{"formula": "beta-Ga2O3", "sg": "C2/m, No. 12", "case": "vacancy–Ge defect pair (V(O)–Ge(Ga)), charge +1, on the O site with 3 Ga at 1.84 to 1.94 Å and the Ga site with 4 O at 1.84 to 1.87 Å", "xc": "DFT (r2SCAN)", "remark": "such values missed their lab check, which had only other elements", "initial-state chemical shift of the gallium 2p binding energy for one atom 2.0 Å from the centre of the defect, referenced to the perfect lattice [eV]": 0.83, "initial-state chemical shift of the gallium 2p binding energy for one atom 2.7 Å from the centre of the defect, referenced to the perfect lattice [eV]": 0.82, "initial-state chemical shift of the gallium 2p binding energy for one atom 3.9 Å from the centre of the defect, referenced to the perfect lattice [eV]": 0.42}
{"formula": "wurtzite GaN", "sg": "P63mc, No. 186", "case": "substitutional F impurity at the N site (F(N)), charge 0", "xc": "DFT (r2SCAN)", "remark": "such values missed their lab check, which had only other elements", "initial-state chemical shift of the gallium 2p binding energy for one atom 3.2 Å from the centre of the defect, referenced to the perfect lattice [eV]": 0.02, "initial-state chemical shift of the gallium 2p binding energy for one atom 3.3 Å from the centre of the defect, referenced to the perfect lattice [eV]": 0.09}